Computed values

r²SCAN on r²SCAN+rVV10 geometries gives a C atom (in C4H11HfO2; bonded to 3 H and C; one of 2 alike) of the adsorbed product of the step O-Hf(OEt)3* → O-HfH(OEt)2* + MeCH=O (earlier: Hf(OEt)4 monomer binds at O-H and loses OEt as EtOH) on α-cristobalite SiO2(101) with 4.9 Q³ silanols/nm² (coverage 0.61 × 10¹⁴ cm⁻²) (remark: the product may have lower forms) an atoms-in-molecules (AIM) charge on C in the ground state of 0.00 e, a final-state Bader charge of C, including the core-hole charge of -1.08 e and an increase in the adsorbate's Bader electron population with the core hole (an overestimate of the charge transfer) of 0.08.